Simulation summary

We ran r²SCAN+rVV10 on Tl₂AgSbS₄ (C2/c) and found that its magnetic moment per atom is 0.00 μB/atom.
When Ta3GeC (Cmcm) is calculated with GGA-PBE, the magnetic moment per atom is 0.00 μB/atom.
We ran r²SCAN on HfCo₂PH (Cmcm) and found that its magnetic moment per atom is 0.00 μB/atom.
We ran r²SCAN+U+rVV10 on Mn2OCl2 (Fddd) and found that its magnetic moment per atom is 0.00 μB/atom.
When LaSnSi (Cmcm) is calculated with r²SCAN, the magnetic moment per atom is 0.00 μB/atom.
We ran r²SCAN on Fe₅CoB₂ (C2/m) and found that its magnetic moment per atom is 1.81 μB/atom.
When Tl2AgGaF6 (R3) is calculated with r²SCAN, the magnetic moment per atom is 0.00 μB/atom.
We ran r²SCAN on U3N4S (R-3m) and found that its magnetic moment per atom is 0.50 μB/atom.
We ran r²SCAN+rVV10 on Fr₃AlCl₆ (C2/m) and found that its magnetic moment per atom is 0.00 μB/atom.
We ran r²SCAN+U on Fe₄O₅ (P1) and found that its magnetic moment per atom is 0.00 μB/atom.
We ran r²SCAN+U on Rb2MoF6 (Cmc21) (remark: the magnetic order is undecided) and found that its magnetic moment per atom is 0.22 μB/atom.
When Ba₄Bi₂O (I4/mmm) is calculated with r²SCAN+rVV10, the magnetic moment per atom is 0.00 μB/atom.
We ran r²SCAN+U on Li₃FeO₄ (P2/c) and found that its magnetic moment per atom is 0.00 μB/atom.
When Na7Ca4Bi5 (I-4) is calculated with r²SCAN, the magnetic moment per atom is 0.00 μB/atom.
We ran r²SCAN+rVV10 on Mn₃FeCrS₅ (C222₁) and found that its magnetic moment per atom is 0.00 μB/atom.
When LiBaBr3 (R-3c) is calculated with r²SCAN+rVV10, the magnetic moment per atom is 0.00 μB/atom.